Computed values

an m-HfO$_{2}$ (010) slab in vacuum (P21/c, 12 cation layers) (without adsorbed species) was studied in r2SCAN+rVV10 (remark: not checked against measurements), where its effective coordination number in cation layer 1 (counted from the surface, mean of both faces) equals 5.3, its effective coordination number in cation layer 2 (counted from the surface, mean of both faces) equals 6.5, its effective coordination number in cation layer 3 (counted from the surface, mean of both faces) equals 6.6, its effective coordination number in cation layer 4 (counted from the surface, mean of both faces) equals 6.8, its effective coordination number in cation layer 5 (counted from the surface, mean of both faces) equals 6.7 and its effective coordination number in cation layer 6 (counted from the surface, mean of both faces) equals 6.8.
Interstitial Al in rhodium aluminide (No. 221) was studied in DFT-r2SCAN (remark: not checked against measurements; a lower path may exist), where its migration volume equals 0.3 Å³, its Vineyard attempt frequency equals 4.6 THz and its magnitude of the saddle's imaginary frequency equals 2.2 THz.
I-atom loss on electron ionization of gaseous ZrI$_{3}$ (products: ZrI$_{2}$⁺ + I + 2 e⁻) was studied in PBE0-D3(BJ)//ωB97X-D3(BJ) (remark: not checked against measurements; includes a large, rough spin-orbit shift), where its thermochemical threshold energy at 0 K equals 10.70 eV.
Within r2SCAN+rVV10, CHF3 adsorbed on TiN(111), with a full layer of NH in the places of the next N (coverage 1.08 per nm², intact) (remark: an idealized termination) is found to have a shortest nonbonded distance from adsorbate H to surface Ti of 3.26 Å, a largest change in C-F bond length on adsorption of 0.007 Å and a largest change in C-H bond length on adsorption of 0.001 Å.